DFT results

formula & space group & system & theory & result \\
\hline
FO2Sb & Cc & Sb-site Si (SiSb) & r²SCAN with HSE06 band edges & number of unpaired electrons (q = +1) 0.00; number of unpaired electrons (q = 0) 1; number of unpaired electrons (q = -1) 0.00 \\
KNa2O9P3 & P-1 & Na interstitial (Na_i), at the allowed chemical potentials that minimize its formation energy & r²SCAN with HSE06 band edges & E_f(q = +1, E_F = E_VBM) -2.68 eV \\
Cl2Co3O10Se4(010) surface & C2/m & top layer CoCl2, then 3 O, from the bulk band edges & r²SCAN+U & electron affinity 3.96 eV \\
Ir3Si4 & Pnma & neutral Si vacancy, site 4c at 0.45 0.25 0.97, Si-rich & r2SCAN & formation enthalpy 1.36 eV \\